Q: What does r²SCAN give for an a-SiO₂/largely crystalline HfO₂ stack with a dipole layer of 75% Ta/25% Sn oxide (remark: a learned potential made the glass)?
A: The threshold-voltage change (ΔVTH) is -0.155 V, the Δt (thickness added to the stack) is 3.197 angstrom and the ΔE per cation vs. crystalline oxide is 0.345 eV.

Q: What does r²SCAN give for Ca₃Mo on HfO₂ (remark: a learned potential made the glass)?
A: The vacuum WF of the gate electrode with the dielectric removed is 2.848 eV.

Q: What does r²SCAN+rVV10 give for Ir₂Si(100) [Pnma] on BaTe(100) [Fm3̄m]?
A: The shortest interatomic distance across the interface is 2.66 angstrom and the dipole potential step across the interface is 1.41 eV.

Task: estimate the HSE result for Be_Ga at the Pd(001)/GaN(0001) interface (1.42×10¹⁴/cm²) (remark: the reference site may not be converged; a lone dopant may differ; an idealized interface; the same calculation in r2SCAN failed its lab check on Si and Ge).
Answer: segregation energy E_seg from the GaN interior -1.06 eV